First-principles data

| Formula | Space group | System | Theory | Remark | Result |
|---|---|---|---|---|---|
| single interstitial Ge atom in a-Si4O5N2 | - | net charge +2, Fermi energy at midgap, cell average over ground-state sites | DFT-r2SCAN | not checked against measurements; a learned potential made the glass | solution energy (against bulk Ge) 2.81 eV; solution energy (against a free Ge atom) -1.07 eV |
| interstitial H in amorphous In-Sn-Zn oxide (In:Sn:Zn = 1:1:1) | - | 150-atom sample no. 2 | DD-PBE0 + transition-state theory with r2SCAN prefactors | a learned potential made the glass; the activation energy is too high, to judge by measurements on In-Ga-Zn oxides | log10 of the defect's diffusivity in cm²/s (charge +1, at 100 °C) -20.1; log10 of the defect's diffusivity in cm²/s (charge +1, at 200 °C) -16.4; log10 of the defect's diffusivity in cm²/s (charge +1, at 300 °C) -14.0; log10 of the defect's diffusivity in cm²/s (charge +1, at 400 °C) -12.3 |
| Pd | Fm-3m, no. 225 | He–vacancy complex, nearest neighbors of He: 12 Pd | RPBE on rescaled r2SCAN geometries | not checked against measurements; run without spin, though r2SCAN would give the crystal moments | binding energy of interstitial He to the vacancy (positive if they attract, without zero-point energy) 2.54 eV; binding energy of interstitial He to the vacancy (positive if they attract, with zero-point energy from r2SCAN) 2.56 eV |
| a-Ga-Zn-O (cation ratio Ga:Zn = 2:1) | - | O atom (bonded to 3 Ga and 1 Zn at 1.85 to 2.29 Å), defect-free quenched configuration #3 | DFT-r2SCAN | such values missed their lab check; a learned potential made the glass | quadrupole coupling C_Q of ¹⁷O 2.29 MHz; field-gradient asymmetry η 0.87 |
| InP | F-43m, no. 216 | Cu_i at the P-terminated core of the 90° Shockley partial, Burgers vector 1/6⟨112⟩, line along ⟨110⟩, glide plane (111), core structure: glide set, with the double-period reconstruction, one defect per 16.7 Å of line | HSE06 on r2SCAN geometries | the same calculation in r2SCAN missed its lab check in Si; includes the potential of a charged line, which depends on the cell | binding energy to the dislocation (positive if they attract, Fermi level at mid-gap, charge -1 at the core and +1 in the bulk) 0.25 eV; binding energy to the dislocation (positive if they attract, charge +1) 0.06 eV |
| α-phase Al2O3(0001) surface after hydroxylation, with an areal density of bridging OH of 15.3 nm⁻² | - | reaction O-Al(OiPr)2* + H2O → O-Al(OH)(OiPr)* + iPrOH (co-reactant's ligand exchange; following O-H* + Al(OiPr)3 → O-Al(OiPr)2* + iPrOH; the grafted Al is bonded to one O and two OH of the surface), 1.37 nm² surface cell | RPBE//r2SCAN+rVV10 | not checked against measurements | adsorption energy before reaction (negative if bound) -0.13 eV; reaction energy (from the separated reactants to the separated products) -0.34 eV; reaction energy (from the separated reactants to the separated products, at the best site found) -0.42 eV; reaction energy (from the separated reactants to the adsorbed products, before desorption) 0.11 eV; desorption energy of the gaseous product -0.45 eV |
| monoclinic ZrO2 | P21/c, no. 14 | Y_Zr-F_O associate, charge -1, spin 1/2, on the O site with 3 Zr at a mean 2.09 Å, about C1 symmetry, nucleus: Zr with 7 O at 2.08 to 2.26 Å, 3.24 Å from the atom with the most spin | r2SCAN on HSE06 geometries | not checked against measurements | quadrupole coupling eQVzz/h of ⁹¹Zr -15.0 MHz |
| t-phase Hf0.5Zr0.5O2 (space group P42/nmc) | - | Hf16Zr16O64 SQS supercell, one configuration, matched to the polar phase's (101) plane at +3% biaxial strain, own lowest-energy orientation | r2SCAN+rVV10 | this method missed its lab check; the tetragonal cell is distorted, and is tetragonal only on average | energy relative to the polar Pca21 film 11.9 meV per formula unit |
| 7.6×10²⁰ cm⁻³ O-doped SiC (polytype 3C, F-43m, Si-site dopant fraction 1.56%) | - | neutral dopants in a periodic supercell, undoped r2SCAN lattice parameters, C_2v site symmetry, without SOC | DFT-r2SCAN | not checked against measurements; other states lie between the host-like edges | theoretical change in the band gap on doping (between the host-like band edges) 0.079 eV |
| interstitial Cl in a non-crystalline In-Ga-Zn mixed oxide (In:Ga:Zn = 2:3:1 by moles of metal) | - | where at net charge -1 it sits as a chloride ion forming 2.57 Å, 2.65 Å and 2.76 Å Cl–In bonds, electron chemical potential at the CBM, referred to (1/2)Cl2 | HSE06 (relaxed in HSE06) | a learned potential made the glass; not checked against measurements; one site in one model | formation energy (charge -1) -0.88 eV |
| freestanding ZrO2 membrane with (100) faces and 6 cation layers, derived from the polar oIII polymorph (Pca2_1) | - | polar axis along c, 1×2 supercell, clean surfaces, 2 Dy substituting for Zr in the second cation layer, 1 O vacancy, both per 51 Å² supercell | r2SCAN+rVV10 | not checked against measurements; the doped film is only metastable | mean effective coordination number of Dy 5.9; mean bond length of Dy 2.237 Å; mean Bader charge of Dy 2.08 e; shortest distance from Dy to Dy 3.72 Å; shortest distance from Dy to O vacancy 2.02 Å; mean change in the bond vectors far from the dopants 0.03 Å |
| reaction Co(iPr-dad)2* → Co(CH3CH(CH3)NCHCNCH(CH3)CH3)(iPr-dad)* + H* on Co/Si-terminated CoSi(100) precovered with 14.1 Si per nm² | - | 1.56 nm² cell, iPr-dad: 1,4-diisopropyl-1,4-diazabutadiene | rev-vdW-DF2 | the surface itself rearranges | C-H distance in the transition state (breaking bond) 1.61 Å; magnitude of the transition state's imaginary frequency (rigid slab) 709 cm-1; net Bader charge on the adsorbate in the transition state -0.71 e; zero-point correction to the forward barrier -0.16 eV |
| a-In-Ga-O (cation ratio In:Ga = 3:1) | - | O atom (bonded to 4 In; 2.52 Å from the defect) at interstitial H (charge -1; as H on metal; nearest metals In at 1.9 Å, In at 2.0 Å, Ga at 2.7 Å, In at 3.2 Å and In at 3.2 Å) | HSE06 on r2SCAN geometries | such values missed their lab check; a learned potential made the glass; usually not the lowest form at this charge; includes a lasting rearrangement of the glass | quadrupole coupling C_Q of ¹⁷O 2.76 MHz |
| Si(100)-(2×1), with one F on each dimer atom | - | one impact of a neutral 15 eV Ar atom, incident along the normal, aimed at a point 0.1 Å from the middle of the widest gap between the top atoms, on a line that passes 1.89 Å from Si 1.2 Å below the top and 0.15 Å from Si 2.5 Å below the top, slab at 0 K | DFT-r2SCAN | not checked against measurements; one trajectory, not a mean | lasting energy change (of the relaxed slab and whatever left it, at rest, over the untouched slab and the free projectile) 5.70 eV |
| reconstructed clean β-Si3N4(0001) surface after adsorption of 9.3 Cl/nm² | - | reaction HCl(g) → Cl(surface) + 1/2 H2(g), 1.50 nm² surface cell | RPBE//r2SCAN+rVV10 | not checked against measurements; a rebuilt layer, which a real surface needn't reach; its edge-sharing tetrahedra may be unusually reactive | mean reaction energy (from zero up to this coverage) -0.33 eV |
| SiO2(101) (α-cristobalite, 4.9 single silanols/nm²) | - | band of the Hf-O stretch of OH bonded to Hf (mixed with the bend of OH bonded to Hf; the 3rd highest in wavenumber of 3 such; 2 modes per cell) at the reacting site before the step Hf-O-H* + TiCl4 → Hf-O-TiCl3* + HCl (earlier: HfCl4 binds at O-H and loses Cl as HCl, then H2O replaces the grafted group's Cl with OH, releasing HCl (three times)), cell area 1.6 nm² | r2SCAN+rVV10 | such values missed their lab check in r2SCAN+rVV10 | harmonic wavenumber of the band's lowest mode 536 cm-1; harmonic wavenumber of the band's highest mode 551 cm-1; harmonic wavenumber (as seen by a field normal to the surface) 538 cm-1; harmonic wavenumber (as seen by a field parallel to the surface) 546 cm-1 |